Within kinetic Monte Carlo on r²SCAN (VASP), oxygen adsorbed on Ru(0001) after dosing 3 L O2 at 300 K is found to have an oxygen coverage of 0.092 ML.
oxygen on Mo(110), after 3 L of O2 at 350 K was studied in kinetic Monte Carlo on PET-MAD (a learned potential), where its oxygen coverage equals 0.54 ML.
oxygen adsorbed on +2%-strained Pt(111) after dosing 1000 L O2 at 250 K was studied in kinetic Monte Carlo on the mean of r²SCAN and BEEF-vdW, where its oxygen coverage equals 0.25 ML.
Within kinetic Monte Carlo on BEEF-vdW (VASP), oxygen adsorbed on Rh(111) after dosing 3.5 L O2 at 300 K is found to have an oxygen coverage of 0.33 ML.
oxygen adsorbed on a single atomic layer of platinum on ruthenium (0001) after a dose of 1 langmuir of O2 at 350 kelvin was studied in kinetic Monte Carlo on the mean of r²SCAN and BEEF-vdW, where its oxygen coverage equals 0.00 ML.
Within kinetic Monte Carlo on r²SCAN (our DFT code), oxygen on W(110), after 300 L of O2 at 600 K is found to have an oxygen coverage of 0.97 ML.
oxygen on Ni(111), after 3 L of O2 at 350 K was studied in kinetic Monte Carlo on the mean of r²SCAN and BEEF-vdW, where its oxygen coverage equals 0.23 ML.
oxygen adsorbed on a single atomic layer of palladium on gold (111) after a dose of 3 langmuir of O2 at 350 kelvin was studied in kinetic Monte Carlo on the mean of r²SCAN and BEEF-vdW, where its oxygen coverage equals 0.12 ML.
Within kinetic Monte Carlo on the mean of r²SCAN and BEEF-vdW, oxygen adsorbed on Zr(0001) after dosing 10 L O2 at 450 K is found to have an oxygen coverage of 0.51 ML.
Within kinetic Monte Carlo on r²SCAN (our DFT code, runs: 128), oxygen adsorbed on a single atomic layer of palladium on ruthenium (0001) after a dose of 1000 langmuir of O2 at 550 kelvin is found to have an oxygen coverage of 0.005 ML.
oxygen on Co(0001), after 10 L of O2 at 300 K was studied in kinetic Monte Carlo on PET-MAD (a learned potential), where its oxygen coverage equals 0.67 ML.
Within kinetic Monte Carlo on the mean of r²SCAN and BEEF-vdW, oxygen adsorbed on Re(0001) after dosing 14 L O2 at 400 K (remark: a saddle wasn't confirmed) is found to have an oxygen coverage of 0.55 ML.